a collision-limit estimate on ωB97M-V//PBE0-D3(BJ) with Lindemann falloff run on gas-phase reaction Al(CH3)Br2 → Al(CH3)Br + Br (remark: not checked against measurements) finished: log10 of the upper limit to the rate constant in s⁻¹ at 300 °C in 100 Pa of N2 = -21.4
HSE06 run on Re on Hf's site beside a vacancy of S in free-standing monolayer 1T-HfS2 (remark: such values missed their lab check) finished: acceptor ionization energy (0/−1) = 1.86 eV, Ec − ε(0/−1) = 0.33 eV, absolute (0/-1) transition level (vacuum level = 0) = -5.20 eV
r2SCAN run on hydrogen interstitial defect in amorphous In-Ga-Zn oxide of metal composition In:Ga:Zn = 4:1:1, 0 charge state, H–Zn bond length 1.70 Å, shortest H···O distance 2.25 Å (remark: a learned potential made the glass) finished: QTAIM charge of H = -0.15 e
HSE06 on r²SCAN geometries run on amorphous InGaZnO_x (In/Ga/Zn molar ratio 3/1/2), In atom (bonded to 6 O; 2.53 Å from the defect) at an O vacancy holding two H (charge +2; as one H on metal and a hydroxyl; the missing O was bonded to 2 In and 1 Ga; nearest metals Ga at 1.8 Å, In at 2.2 Å, In at 2.4 Å, Ga at 3.4 Å and Zn at 3.5 Å) (remark: such values missed their lab check, which had only other elements; a learned potential made the glass) finished: C_Q (e²qQ/h) of ¹¹⁵In = 203 MHz
ωB97M-V without VV10//ωB97X-D3(BJ) run on gaseous HfCl4(NHMe2), name: tetrachloro(dimethylamine)hafnium finished: permanent electric dipole moment = 6.04 D
a collision-limit estimate on PBE0-D3(BJ) run on gas-phase reaction PtF5 → PtF4 + F (remark: not checked against measurements; spin-orbit coupling is treated only roughly) finished: log10(k∞,max/s⁻¹) at 200 °C = 2.8, log10(k∞,max/s⁻¹) at 300 °C = 5.2, log10(k∞,max/s⁻¹) at 400 °C = 6.9
r2SCAN run on NiSi(010), MnP structure type, smooth bare surface, lateral cell area of 114 Å² finished: percentage change in the first interlayer spacing on relaxation = -6.1 %
r²SCAN ΔSCF on r²SCAN+rVV10 geometries run on low-cristobalite SiO2 (101) facet terminated by single silanols at 4.9/nm², N atom (in C10H31N5Ta; bonded to 2 C and Ta; one of 4 alike) of reacted Ta(NMe2)5 (turned into C10H31N5Ta (with H from the slab, on O)), adsorbed at an areal density of 0.61/nm² (remark: not checked against measurements; other products may be lower) finished: core-level N 1s binding-energy shift (relative to N bonded to 2 C and Ta in gaseous Ta(NMe2)5, the mean over its unlike such atoms) = 0.35 eV, initial-state part of the N 1s shift (relative to N bonded to 2 C and Ta in gaseous Ta(NMe2)5, the mean over its unlike such atoms) = 0.97 eV, final-state (screening) part of the N 1s shift (relative to N bonded to 2 C and Ta in gaseous Ta(NMe2)5, the mean over its unlike such atoms) = -0.62 eV
PBEsol run on otherwise hydrogen-terminated Ge(110) surface, band of the Ge-H stretch of GeH bonded to three Ge (2 modes per cell) at the reacting site before the step GeH3* → GeH* + H2(g) (at two bonded surface atoms (Ge-GeH3 and Ge-H)), 1.4 nm² supercell (remark: not checked against measurements) finished: IR intensity per cell with the field normal to the surface = 19 km/mol
r2SCAN run on bixbyite diindium trioxide, complex of fluorine in an interstitial position and germanium on the indium site, ground-state structure at each charge state q (remark: not checked against measurements) finished: P_min (q = 0), lowest principal value of the elastic dipole tensor Pij (P > 0 for expansion) = -9.4 eV, P2 (q = 0), elastic dipole tensor eigenvalue with P1 ≤ P2 ≤ P3 (positive for expansion) = -4.5 eV, largest principal value of the elastic dipole tensor in charge state 0 (positive for lattice expansion) = -0.6 eV
B3LYP-D4/C-PCM run on the third transition state in the aqueous cleavage of the Ga-N bond of Ga(OH)2(H2O)-NHGa(OH)2(H2O) (a cluster model of GaN) by HF2⁻, 3 further explicit waters, etchant at 1 mol/L, a path on which the metal first binds the new group; at this point: Ga-N breaks finished: gallium–nitrogen separation along the bond to the leaving group = 2.932 angstrom, absolute value of the imaginary frequency = 144 1/cm
transition-state theory on optB88-vdW//r²SCAN+rVV10 run on a-Ta2O5 (4.7 OH/nm²), reaction O-H* + HfCl4 → O-HfCl3* + HCl, at a gas pressure of 10 Pa, in a 1.27 nm² simulation cell (remark: not checked against measurements; one patch of a glass that a learned potential made; other bonds change too; the slab has a lower form; with estimated vibrations) finished: Ea,des of the gaseous product at 250 °C (Arrhenius) = 0.32 eV, log10 k_des (k_des in s⁻¹) for the gaseous product at 250 °C = 12.4
r²SCAN with HSE06 band edges run on baddeleyite-type hafnium(IV) oxide, chromium in an interstitial position, at the chemical-potential limit giving the lowest formation energy, Δμ(Cr) = 0 eV (elemental reference) (remark: a lower state may be missing; not checked against measurements) finished: formation energy E_f of the defect with charge +2 for a Fermi level at the top of the valence band = -4.16 eV, formation energy E_f of the defect with charge +1 for a Fermi level at the top of the valence band = -0.54 eV, formation energy E_f of the defect with charge 0 for a Fermi level at the top of the valence band = 4.35 eV, formation energy E_f of the defect with charge -1 for a Fermi level at the top of the valence band = 9.53 eV, formation energy E_f of the defect with charge -2 for a Fermi level at the top of the valence band = 14.96 eV, E_form (EF at midgap) = 1.52 eV
r²SCAN+rVV10 run on hydroxyl-terminated α-Al2O3(0001) at a bridging OH coverage of 15.3 nm⁻², C atom (in C2H5Zn; bonded to 3 H and C) of the adsorbed product of the step O-H* + ZnEt2 → O-ZnEt* + C2H6, adsorbed at an areal density of 0.73/nm² (remark: the product may have lower forms) finished: bond distance R(C–H) = 1.10 angstrom, d(C–C) = 1.53 angstrom, Δz above the uppermost heavy atom of the adsorbate-free surface = 3.3 angstrom
rev-vdW-DF2 run on Si-terminated hexagonal MoSi2(10-11) with adsorbed COH finished: minimum adsorbate–surface C–Si distance = 1.91 angstrom, minimum adsorbate–surface C–Mo distance = 2.06 angstrom, length of the C–O bond in the adsorbed state = 1.33 angstrom, length of the O–H bond in the adsorbed state = 0.98 angstrom
ωB97M(2)//PBE0-D3(BJ) run on gas-phase reaction Sc(OtBu)3 → Sc(OH)(OtBu)2 + Me2C=CH2 (remark: not checked against measurements) finished: ΔH‡_298K for a single step = 269.1 kJ/mol
rev-vdW-DF2 run on atomic H adlayer on Ir(111), 1.03 nm² surface supercell finished: mean formation energy per adsorbate at 1.0 per nm², against H2(g) = -0.50 eV, mean formation energy per adsorbate at 3.9 per nm², against H2(g) = -0.49 eV, mean formation energy per adsorbate at 5.8 per nm², against H2(g) = -0.48 eV, mean formation energy per adsorbate at 7.8 per nm², against H2(g) = -0.47 eV, mean formation energy per adsorbate at 9.7 per nm², against H2(g) = -0.46 eV, mean formation energy per adsorbate at 11.6 per nm², against H2(g) = -0.45 eV
r²SCAN+rVV10 run on substitutional Cd on the B site (Cd_B) in freestanding monolayer h-BN (remark: the electrons may not be bound; such values missed their lab check) finished: ε(−1/−2) − Ev = 5.88 eV, absolute (-1/-2) transition level (vacuum level = 0) = -0.16 eV
ωB97X-D3(BJ) run on gaseous B(PH3)⁻, triplet, anion of: (phosphine)boron finished: q_Hirshfeld(B) = -0.75 e, Hirshfeld (stockholder) charge on the phosphane ligand = -0.25 e, Hirshfeld spin population ρ_spin(B) = 1.16, spin population on the PH3 fragment from Hirshfeld analysis = 0.84
scalar-relativistic PBE0 run on isolated neutral Re–Au atom pair, pair energy minus the sum of the isolated-atom energies, lowest state found (remark: not checked against measurements) finished: V(r = 1 Å) = 318.4 eV
rev-vdW-DF2//r²SCAN+rVV10 run on NH2/NH-terminated β-Si3N4(0001) (6.0 NH2/nm², 6.0 NH/nm²), etch step (*N)2(*NH)SiBr + H2O(g) → (*N)2SiBr(OH)···*NH2 (H2O adding across the Si-N back bond (to *NH)), 1.50 nm² supercell (remark: r2SCAN+rVV10 missed its lab check on barriers; a lower path may exist; other bonds change too; the product isn't quite the equation's) finished: Ea,rev = 2.53 eV
rev-vdW-DF2 run on reaction Al(acac)(CH3)* → Al(CH3)* + acac* on Ni(111), acac: acetylacetonate (remark: this method puts whole depositions too far uphill) finished: reaction energy at infinite separation of the adsorbed species = 0.92 eV
ωB97X-D3(BJ) run on gaseous WMe⁻, quintet, anion of: methyltungsten finished: q_Hirshfeld(W) = -0.61 e, methyl ligand charge (Hirshfeld) = -0.39 e, Hirshfeld spin population ρ_spin(W) = 3.91, methyl Hirshfeld spin population = 0.09
r²SCAN+rVV10 run on isolated Cr atom on a single MoS2 layer finished: nearest-neighbour distance to S at the preferred adsorption site = 2.42 angstrom, perpendicular height over the clean surface's highest atom, in the most favorable site = 1.58 angstrom, Bader charge at the most stable site = 0.72 e, size of the adatom's Hirshfeld spin moment at its lowest-energy binding site = 4.63 μ_B